Calculated properties

According to CCSD(T)//PBE0-D3(BJ), the gas-phase reaction SnMe3Cl → SnMe2Cl + Me has a BDE_298 of 292.2 kJ mol⁻¹.
At the PBEsol+SOC + Landauer transport level, Ag at the Σ5 (210)[001] symmetric tilt grain boundary of Ir (fcc) (substituting for Ir, 1.21 solute atoms per nm²) (remark: the same calculation in r2SCAN missed its lab check on pure metals' clean boundaries; may not be converged) shows a solute-induced increase in specific grain boundary resistance of 0.059 fΩ m², an area-normalized resistance of 0.555 fΩ m², an average electron reflection coefficient of 52.0 % and a Landauer conductance per unit area of 0.9377 ×10¹⁵ S/m².